Calculated properties

monoclinic Cs₂BaThSe₄ (P2/m, monoclinic) was studied in r2SCAN+rVV10, where its m*_DOS (electrons) equals 0.76 mₑ, its effective conduction band density of states (300 K) equals 1.7e+19 cm⁻³, its E_CB2 − E_CB1 equals 0.88 eV, its hole effective mass m_p* equals 1.0 mₑ, its density-of-states mass m_d* for holes equals 1.5 mₑ and its effective DOS N_v (T = 300 K) equals 4.8e+19 cm⁻³.